| Compound | Symmetry | Case | Theory | Remark | Smallest-magnitude principal value of the ²⁹Si hyperfine tensor [MHz] | Middle principal silicon-29 HFC value by magnitude [MHz] | Largest-magnitude principal value of the ²⁹Si hyperfine tensor [MHz] |
|---|---|---|---|---|---|---|---|
| diamond cubic silicon | Fd-3m | substitutional cadmium dopant, charge -1, spin 1/2, about Cs symmetry, nucleus: Si with 3 Si at 2.32 to 2.35 Å and 1 Cd at 2.49 Å, 4.07 Å from the atom with the most spin, mean of 2 alike | HSE06 hybrid DFT | sensitive to the k-mesh; the isotropic part lacks core polarization | -6.14 | -6.61 | -22.3 |
| hafnon (hafnium orthosilicate) | - | hydrogen–hydrogen defect pair (H_i–H_i), charge -1, spin 1/2, about C2 symmetry, nucleus: Si with 2 H at 1.58 Å and 4 O at 1.70 to 1.74 Å, 1.58 Å from the atom with the most spin | HSE06 hybrid DFT | this charge is never the stable one; the isotropic part lacks core polarization | 3.80 | 44.0 | 44.7 |
| Si2N2O | Cmc21 | O on N's site next to a vacancy of Si, charge -2, spin 1/2, about C1 symmetry, nucleus: Si with 2 O at 1.65 to 1.67 Å and 2 N at 1.66 to 1.75 Å, part of the defect, 1.66 Å from the atom with the most spin | HSE06 hybrid DFT | the isotropic part lacks core polarization | 16.9 | 24.1 | 24.9 |
| β-Si3N4 | P63/m | interstitial Pt, charge -1, spin 1/2, about C3h symmetry, nucleus: Si with 4 N at 1.72 to 1.74 Å, 3.97 Å from the atom with the most spin, mean of 6 alike | HSE06 hybrid DFT | this charge is never the stable one; the isotropic part lacks core polarization | -0.34 | 0.47 | 0.85 |
| alpha-quartz silicon dioxide | - | selenium substituting for oxygen, charge +1, spin 1/2, about C1 symmetry, nucleus: Si with 3 O at 1.58 to 1.59 Å and 1 Se at 2.28 Å, 2.28 Å from the atom with the most spin, mean of 2 alike | HSE06 hybrid DFT | the isotropic part lacks core polarization | 22.5 | 22.6 | 24.9 |
| tetragonal ZrSiO4 (zirconium orthosilicate) | I41/amd | zirconium vacancy, charge +1, spin 1/2, about C1 symmetry, nucleus: Si with 4 O at 1.60 to 1.70 Å, 1.7 Å from the atom with the most spin | HSE06 hybrid DFT | the state is in doubt; the isotropic part lacks core polarization | 30.7 | 33.4 | 34.3 |
| 4H-silicon carbide | - | carbon–silicon divacancy (V_C–V_Si), 4H polytype, charge -1, spin 1/2, on the quasi-cubic site of C and the quasi-cubic site of Si, about Cs symmetry, nucleus: Si with 4 C at 1.80 to 1.92 Å, 4.84 Å from the atom with the most spin, mean of 2 alike | HSE06 hybrid DFT | the isotropic part lacks core polarization | 2.37 | 4.27 | 4.41 |
| zinc-blende SiGe | F-43m | N on Si's site, an ordered alloy, charge 0, spin 1/2, about Td symmetry, nucleus: Si with 4 Ge at 2.39 to 2.44 Å, 2.44 Å from the atom with the most spin, mean of 12 alike | HSE06 hybrid DFT | rough, as it's sensitive to the k-mesh; the isotropic part lacks core polarization | -3.73 | -4.64 | -6.92 |